DFT results

r2SCAN predicts that Si in No. 227 (in tension along [211], other stresses relaxed) (remark: on a coarse k-mesh that may miss the band edges) has an Eg at the highest stress reached with r2SCAN of 0.00 eV. r2SCAN + T-matrix and Boltzmann transport predicts that a F-for-As substitution in InAs (neutral, F relaxed off the site, like an interstitial beside a vacancy, 1e20 defects/cm³) (remark: this method missed its lab check; the host's gap nearly or wholly closes in this functional; rough, as a distortion around the defect is nearly unstable) has an average inverse relaxation time for phonon-defect scattering at 0.5 THz (force-constant change ΔK only) of 0.76 ns⁻¹, an average inverse relaxation time for phonon-defect scattering at 1 THz (force-constant change ΔK only) of 83 ns⁻¹, an average inverse relaxation time for phonon-defect scattering at 1.5 THz (force-constant change ΔK only) of 59 ns⁻¹ and an average inverse relaxation time for phonon-defect scattering at 2 THz (force-constant change ΔK only) of 80 ns⁻¹. B2GP-PLYP-D3(BJ)//ωB97X-D3(BJ) predicts that the C2F5⁻ + FCO channel of dissociative attachment to C2F5COF in the gas phase (parent molecule: pentafluoropropionyl fluoride) (remark: not checked against measurements) has a 0 K thermochemical limit for the reaction of 1.78 eV. r2SCAN+rVV10 predicts that the tetragonal (P42/nmc) phase of HfO2 doped with Pb on 6.25% of cation sites, with 3.12% of the O sites vacant for charge compensation (stress-free, one quasi-random Hf30Pb2O62 cell) (remark: not checked against measurements; the tetragonal cell is distorted, and is tetragonal only on average) has a ⟨ε∞⟩ of 4.81.